{"formula": "bare Ru(0001) versus amorphous Si3N4 with surface densities of 4.3 nm⁻² NH2 and 4.3 nm⁻² NH", "case": "initial uptake of tetrakis(dimethylamido)titanium after the inhibitor aniline (100 Pa; a full layer wherever it stays), gas-phase precursor at a pressure of 10 Pa", "xc": "transition-state theory on r²SCAN+rVV10 (no better than guessing on published processes)", "remark": "this method missed its lab check on sticking probabilities; first steps on ideal surfaces, not a film's selectivity; one patch of a glass that a learned potential made; the slab has a lower form; this approach missed its lab check on selectivity; uptake on Ru(0001) may be too high", "log10(R_Ru(0001)/R_Si3N4) for uptake at 150 °C": -2.4, "log10(R_Ru(0001)/R_Si3N4) for uptake at 250 °C": -2.5, "log10(R_Ru(0001)/R_Si3N4) for uptake at 350 °C": -2.5}
{"formula": "isolated Ru adatom on Cu(110) under 1.5% biaxial tensile strain", "xc": "transition-state theory on PBEsol with r²SCAN+rVV10's prefactor", "remark": "not checked against measurements; the adatom is metastable, as it's lower once it enters or rearranges the surface; the prefactor is assumed, and may be tenfold off", "Γ_ex per path for adatom exchange with a surface atom at 25 °C [s⁻¹]": 2e+06, "Γ_ex per path for adatom exchange with a surface atom at 100 °C [s⁻¹]": 3.3e+07, "Γ_ex per path for adatom exchange with a surface atom at 250 °C [s⁻¹]": 8.3e+08, "Γ_ex per path for adatom exchange with a surface atom at 400 °C [s⁻¹]": 4.9e+09}
{"formula": "CH3N(CH3)CH2CHN(CH2)CH2* dissociation to CH2CHN(CH2)CH2* + N(CH3)2* on NiSi2(111)-Si", "xc": "r²SCAN+rVV10//rev-vdW-DF2", "remark": "the same calculation in rev-vdW-DF2 missed its lab check", "transition-state energy relative to the adsorbed reactant [eV]": 0.95}
{"formula": "gas-phase reaction Al(MeCp)I2 → AlHI2 + cyclo[C(CH2)CHCHCHCH]", "xc": "PBE0-D3(BJ)", "remark": "a bond opens before this saddle, over an unknown barrier", "TS imaginary mode frequency (absolute value) [cm⁻¹]": 382, "breaking C-H bond distance at the TS [Å]": 1.969, "breaking Al-C bond distance at the TS [Å]": 2.43, "r(Al···H) of the newly forming bond in the transition structure [Å]": 1.638}
{"formula": "gas-phase ion-pair formation e⁻ + InH(NMe2)2 → In(NMe2)2⁺ + H⁻ + e⁻", "xc": "r²SCAN-D4//ωB97X-D3(BJ)", "remark": "not checked against measurements; a ground state's spin is unsure", "reaction threshold energy from thermochemistry at 0 K [eV]": 8.58}
{"formula": "non-crystalline In–Ga–Zn oxide with [In]:[Ga]:[Zn] = 4:2:3", "case": "Zn atom (bonded to 4 O; 2.49 Å from the defect) at interstitial H (charge -1; as a hydroxyl; nearest metals Zn at 2.5 Å, Zn at 2.5 Å, In at 2.6 Å, In at 2.9 Å and In at 3.0 Å)", "xc": "r²SCAN", "remark": "not checked against measurements; a learned potential made the glass; it may ionize in a larger cell; metals trap two of the electrons, and in HSE06 such forms are almost never as stable as charge +1; without the cell's charged background, about 0.2 eV higher per unit of positive charge; with the core hole its sign may differ", "Zn 1s BE shift (initial state only) vs. mean Zn BE of the defect-free film [eV]": 0.10, "initial-state chemical shift of the Zn 1s XPS binding energy from the same atom's defect-free value [eV]": 0.49}
{"formula": "gas-phase dissociative ionization e⁻ + Mo(NtBu)2Cl → Mo(NtBu)Cl⁺ + NtBu + 2 e⁻", "xc": "ωB97M-V//ωB97X-D3(BJ)", "remark": "not checked against measurements", "reaction threshold energy from thermochemistry at 0 K [eV]": 11.63}
{"formula": "freestanding HfO2 membrane with (112) faces and 8 cation layers, derived from the tetragonal P42/nmc polymorph", "case": "indices for (a, b, c) = (3.6, 3.6, 5.2) Å, 5 H2O(ads) per 36 Å² on each side", "xc": "r²SCAN on r²SCAN+rVV10 geometries", "remark": "not checked against measurements; the film left that phase as it relaxed, and what it became depends on the search", "surface excess energy per unit area relative to the parent crystal and gaseous H2O at 0 K, averaged over both sides [J/m^2]": -1.199, "E_rel w.r.t. monoclinic P21/c bulk and H2O(g) at 0 K [meV per cation]": -192.8}
{"formula": "gaseous Re(OH)4", "case": "name: tetrahydroxorhenium", "xc": "B2GP-PLYP-D3(BJ)//ωB97X-D3(BJ)", "remark": "not checked against measurements", "vertical IP [eV]": 8.35, "adiabatic ionization energy (AIE) [eV]": 7.04, "vertical electron affinity (VEA) [eV]": 1.01}
{"formula": "AlH adsorbate on the Al/Ir-terminated IrAl(110) facet", "xc": "rev-vdW-DF2", "remark": "some starts fell apart, so it may be short-lived", "Bader net charge Q_ads [e]": 1.21, "work function shift on adsorption at 1 adsorbate per 1.02 nm² [eV]": -0.06, "highest harmonic wavenumber of the adsorbate [cm⁻¹]": 1874}
{"formula": "a-SiO2 slab with 4.1 surface OH per nm²", "case": "reaction phenol → OPh* + H* (by O-H scission, opening one of the surface's Si-O bonds), surface cell area 1.45 nm²", "xc": "ωB97M-V//r²SCAN+rVV10", "remark": "r2SCAN+rVV10 missed its lab check on barriers; a lower path may exist; one patch of a glass that a learned potential made; the slab has a lower form", "transition-state level, with the zero of energy at the separated reactants [eV]": 0.54}
{"formula": "RuAl (ruthenium aluminide)", "sg": "Pm-3m, cubic", "case": "step along [011] on the Al-terminated (100) surface, unreconstructed, one layer high, from the vicinal (2 -1 1) surface with terraces 4.2 Å wide, third lowest-energy edge termination in PBEsol at midway chemical potentials, whose least coordinated atom is Ru with 8 neighbours, with 1 fewer Al atom per period than the crystal and its terraces would have", "xc": "RPBE on rescaled PBEsol geometries", "remark": "such dipoles came out smaller than the few measured ones", "electric dipole moment of one repeat length of step (positive for work function change ΔΦ < 0) [D]": -0.770}
{"formula": "CH2C(C)C(C)CH2(ads) on O-precovered Ru(0001) with an O areal density of 11.8 × 10^14 cm⁻²", "case": "supercell area of 1.02 nm²", "xc": "rev-vdW-DF2", "Bader net charge Q_ads [e]": -0.42, "adsorption-induced work function change [eV]": -1.12, "highest harmonic wavenumber of the adsorbate [cm⁻¹]": 3155}
{"formula": "a single Cu adatom on W(110) with Pt in a quarter of its top layer", "xc": "transition-state theory on RPBE with r²SCAN+rVV10's prefactor", "remark": "not checked against measurements; the added element's arrangement is assumed; the prefactor is assumed, and may be tenfold off", "Γ_ex per path for adatom exchange with a surface atom at 25 °C [s⁻¹]": 71000, "Γ_ex per path for adatom exchange with a surface atom at 100 °C [s⁻¹]": 2.2e+06, "Γ_ex per path for adatom exchange with a surface atom at 250 °C [s⁻¹]": 1.1e+08, "Γ_ex per path for adatom exchange with a surface atom at 400 °C [s⁻¹]": 9.2e+08}
{"formula": "untwisted double-layer WSe2 with staggered AbA BcB stacking order", "case": "stacking written from the bottom layer up, anion sites capitalized, field D/ε0 applied normal to the layers, positive toward the top, no relaxation in the field", "xc": "r²SCAN+rVV10", "remark": "not checked against measurements", "α_zz/ε_0 (out-of-plane electronic polarizability per area, from the slope of potential step vs. field) [Å]": 11.07}
{"formula": "adsorbed SiH2Cl on Si-terminated CoSi2(111)", "xc": "rev-vdW-DF2", "remark": "this method missed its lab check", "ΔE_f (vs. SiH4(g), HCl(g), H2(g)) [eV]": -1.74}
{"formula": "2H-MoSe2 (P63/mmc) with Br on 1.56% of the Se sites (5.0×10²⁰ cm⁻³)", "case": "bulk layered crystal, periodic array of neutral dopants, at the undoped r2SCAN+rVV10 lattice, no spin-orbit coupling", "xc": "LAK on r²SCAN+rVV10 geometries", "remark": "not checked against measurements", "spectral weight of the unfolded band at the Fermi surface [%]": 58, "fraction of the band's weight on bromine at the Fermi surface [%]": 3.2, "band weight on replaced host atom (undoped, at FS) [%]": 0.3}
{"formula": "the gas-phase reaction SiMe(OMe)3 + H2O → Si(OH)(OMe)3 + CH4", "xc": "ωB97M(2)//PBE0-D3(BJ)", "remark": "not checked against measurements; the barrier from the reactants' complex may be much higher", "ΔH^‡ at 298 K for one step, referenced to isolated reactants [kJ mol⁻¹]": 171.0}
{"formula": "TaN(001)/a-HfO2/TaN(001) stack with 4.8 extra O atoms per nm²", "case": "O atom (bonded to 1 Ta at 1.88 Å and 1 Hf at 2.04 Å with an angle of 109°; 1.8 Å into the amorphous HfO2 from the electrode's outer plane) in a stack", "xc": "PBEsol ΔSCF on r²SCAN geometries", "remark": "atoms' shifts narrowly missed their lab check; one small model of the interface; the stack has a lower, rebuilt form; the oxide's binding energies are probably too high", "Fermi-level-referenced O 1s binding energy (calibrated with one measured line) [eV]": 530.09}
{"formula": "3rd TS for Si-Ge cleavage with OH⁻(aq) as the etching species and the Si(GeH3)2(OH)-GeH3 cluster standing in for SiGe", "case": "3 further explicit waters, etchant at 1 mol/L, associative path; at this point: H transfer", "xc": "B3LYP-D4/C-PCM", "Si(central)–Ge(leaving) bond length [Å]": 4.096, "imaginary-mode frequency ν_i (magnitude) [cm⁻¹]": 1347}
{"formula": "OH-terminated anatase TiO2(001) (4.7 terminal OH nm⁻²)", "case": "O atom (in Cl2HOTi; bonded to H and Ti, and to Ti of the surface) of the adsorbed product of the step O-TiCl3* + H2O → O-TiCl2(OH)* + HCl (earlier: TiCl4 binds at O-H and loses Cl as HCl), at a coverage of 0.78/nm²", "xc": "r²SCAN ΔSCF on r²SCAN+rVV10 geometries", "remark": "its lab check passed, but had no case like this; the real surface's full reconstruction is left out; the product may have lower forms", "O 1s binding energy (referenced to the vacuum level of the adsorbate-free surface, calibrated to one measured line) [eV]": 537.61, "ΔBE(O 1s) vs. the substrate peak [eV]": 1.96, "O 1s CLS in the initial-state approximation, relative to the substrate peak [eV]": 0.60, "final-state (screening) contribution to the O 1s binding energy shift from the substrate line [eV]": 1.36}
{"formula": "H-saturated Si(100)-2×1 (two H per dimer, one on each Si)", "case": "band of the bend of SiH bonded to three Si (6 modes per cell) at the reacting site before the step Si-H* + Hf(NEtMe)4 → Si-Hf(NEtMe)3* + HNEtMe, 1.2 nm² surface cell", "xc": "r²SCAN+rVV10", "lowest harmonic normal-mode frequency within the band [cm⁻¹]": 612, "harmonic wavenumber of the highest mode in the band [cm⁻¹]": 623}
{"formula": "wurtzite Al0.67Sc0.33N with Y on 16.7% of the cation sites", "case": "(0001) film at -1% biaxial strain, one quasi-random Al24Sc16Y8N48 cell, single domain", "xc": "PBEsol", "remark": "the same calculation in r2SCAN+rVV10 missed its lab check", "out-of-plane d33,f of a substrate-clamped film [pm/V]": 17.67}
{"formula": "LuSi (lutetium monosilicide)", "sg": "Cmcm, orthorhombic", "case": "nitrogen displaced off-center from the silicon lattice site", "xc": "LAK + defect scattering theory", "remark": "not checked against measurements", "Tr(Δρ_0)/(3c) (c → 0) [μΩ cm per at.%]": 59.7}
{"formula": "beta-silicon nitride", "case": "Si-site As (As(Si)), charge state +1", "xc": "r²SCAN", "N Bader charge (mean of 4 atoms, 1.8 Å from defect centre) [e]": -1.96, "Si Bader charge (mean of 2 atoms, 2.9 Å from defect centre) [e]": 3.09, "Si Bader charge (mean of 2 atoms, 3.0 Å from defect centre) [e]": 3.09, "net atomic charge from Bader analysis for one N atom 3.1 Å from the center of the defect [e]": -2.31, "Si Bader charge (mean of 4 atoms, 3.1 Å from defect centre) [e]": 3.09, "net atomic charge from Bader analysis for one N atom 3.3 Å from the center of the defect [e]": -2.31}
{"formula": "3C-silicon carbide", "sg": "F-43m, cubic", "case": "C-site Mo (Mo(C)), charge state +2, Mo relaxed off-center", "xc": "r²SCAN + T-matrix", "remark": "not checked against measurements; the defect's scattering is probably a little low; a weak resonance can come from the cell's size", "phonon-scattering resonance frequency f_res [THz]": 3.7}
{"formula": "LaF3 surface with (0001) orientation", "case": "reaction LaI3* → La vacancy + LaI3(g) at a top La atom (originally bonded to 9 F), 1.33 nm² supercell", "xc": "ωB97M-V//r²SCAN+rVV10", "remark": "not checked against measurements", "energy required for desorption of the etch product [eV]": 7.36}
{"formula": "a-In-Zn-O (cation ratio In:Zn = 1:2)", "case": "In atom (bonded to 5 O; to 6 O without the defect; 2.52 Å from the defect) at interstitial H (charge +1; as a hydroxyl; nearest metals Zn at 2.5 Å, In at 2.5 Å, In at 2.7 Å, In at 2.7 Å and In at 2.8 Å)", "xc": "LAK on r²SCAN geometries", "remark": "such values missed their lab check, which had only other elements; a learned potential made the glass", "¹¹⁵In quadrupole coupling C_Q (eQV_zz/h) [MHz]": 144}
{"formula": "non-crystalline In–Ga–Zn oxide with [In]:[Ga]:[Zn] = 2:2:1", "case": "In atom (bonded to 5 O; 3.78 Å from the defect) at interstitial H (charge -1; as a hydroxyl; nearest metals In at 2.6 Å, In at 2.8 Å, In at 2.9 Å, Ga at 3.0 Å and In at 3.1 Å)", "xc": "r²SCAN", "remark": "not checked against measurements; a learned potential made the glass; the structure isn't a minimum in HSE06; metals trap two of the electrons, and in HSE06 such forms are almost never as stable as charge +1; includes a lasting rearrangement of the glass; without the cell's charged background, about 0.2 eV higher per unit of positive charge; with the core hole its sign may differ", "In 1s BE shift (initial state only) vs. mean In BE of the defect-free film [eV]": 0.15, "initial-state chemical shift of the In 1s XPS binding energy from the same atom's defect-free value [eV]": 0.21}
{"formula": "Al3Zr", "sg": "I4/mmm", "case": "Zr on Al's site, the 4d Al site, D023 structure", "xc": "RPBE + dilute-defect thermodynamics", "remark": "not checked against measurements", "effective energy of formation of the defect at low temperature, stoichiometric crystal [eV]": 1.76}
{"formula": "bare Mo(110) surface", "case": "reaction SiCl4 → SiCl3* + Cl* (dissociative adsorption), 1.12 nm² supercell", "xc": "transition-state theory on rev-vdW-DF2//r²SCAN+rVV10", "remark": "r2SCAN+rVV10 missed its lab check on barriers", "log10 of the rate coefficient in s⁻¹ for crossing the barrier out of the adsorbed state at 100 °C": 11.8, "log10 of the rate coefficient in s⁻¹ for crossing the barrier out of the adsorbed state at 200 °C": 12.0, "log10 of the rate coefficient in s⁻¹ for crossing the barrier out of the adsorbed state at 300 °C": 12.0, "log10 of the rate coefficient in s⁻¹ for crossing the barrier out of the adsorbed state at 400 °C": 12.1}
{"formula": "unsupported 6-cation-layer Hf0.5Zr0.5O2 (010) slab cleaved from the centrosymmetric orthorhombic Pbcn phase", "case": "Miller indices referred to a 4.9 × 5.7 × 5.2 Å cell, alternating Hf and Zr planes, 1 H2O adsorbed per 26 Å² cell on each surface", "xc": "LDA on r²SCAN+rVV10 geometries", "remark": "not checked against measurements", "parent-crystal ΔE vs. bulk monoclinic (P21/c) [meV per cation]": 194.4}